Simulation summary

According to r²SCAN, a largely disordered CaRe gate on a-HfO2, interfacial oxygen 7 nm⁻² (remark: a learned potential made the glass; this method failed its lab check) has a gate electrode EWF of 3.511 eV.
At the r²SCAN+rVV10 with HSE06 band edges level, monolayer PtTeS stacked on monolayer TiNBr shows a conduction band step from TiNBr to PtTeS of 0.079 eV.
According to r²SCAN+rVV10, tetragonal YSi2(001) grown on tetragonal CdZnTe2(001) [zincblende (100)] has a closest atomic contact across the interface of 2.42 Å and an interface dipole Δ of -0.17 eV.
In experiments on the interface of BaSnO3 with LaInO3 (perovskite), the conduction band offset is 1.6 eV (in size, approximate). At the HSE06 level, Pnma LaInO3(100) on Pm-3m BaSnO3(110) (remark: this method missed its lab check) shows a valence band step from BaSnO3 to LaInO3 of 0.40 eV and a conduction band step from BaSnO3 to LaInO3 of 2.17 eV.
At the r²SCAN level, Ni3Zn on amorphous SiO2 (remark: a learned potential made the glass) shows a gate electrode EWF of 4.155 eV, a workfunction of the detached gate metal of 4.382 eV and an unrelaxed work of separation of 0.590 J/m^2.
At the r²SCAN+rVV10 with HSE06 band edges level, a tetragonal Ba2ZnN2(110)/tetragonal AgInS2(101) junction shows a valence band step from AgInS2 to Ba2ZnN2 of 0.44 eV and a conduction band step from AgInS2 to Ba2ZnN2 of 0.17 eV.
According to HSE06 + SOC, the MgSe–GaAs0.5625Sb0.4375 heterointerface on a (110) InP substrate (remark: this method failed a lab check: barrier for electrons) has a conduction band step from MgSe to GaAs0.5625Sb0.4375 of -0.572 eV.
At the r²SCAN+rVV10 with HSE06 band edges level, a W(110)/ZnF2(110) (rutile structure) stack shows a Schottky barrier height for electrons of 1.70 eV.
According to r²SCAN+rVV10, Co(0001) on SrMoO4(001) (scheelite structure) has a separation between the metal and substrate slabs of 1.54 Å.
At the a dielectric-dependent hybrid + SOC level, the K0.5Na0.5NbO3–Sr0.5Pb0.5SnO3 heterointerface on a (001) K0.5Na0.5NbO3 substrate shows a valence band step from Sr0.5Pb0.5SnO3 to K0.5Na0.5NbO3 of -0.542 eV, a calculated bandgap of K0.5Na0.5NbO3 of 3.067 eV and a calculated bandgap of Sr0.5Pb0.5SnO3 of 3.401 eV.
According to r²SCAN+rVV10 with HSE06 band edges, an orthorhombic CsS(101)/rhombohedral NaInSe2(10-11) junction has a valence band step from NaInSe2 to CsS of 1.06 eV and a conduction band step from NaInSe2 to CsS of 1.98 eV.
According to r²SCAN+rVV10, Fe(110) on SrO(001) (rock salt structure) has a separation between the metal and substrate slabs of 2.54 Å.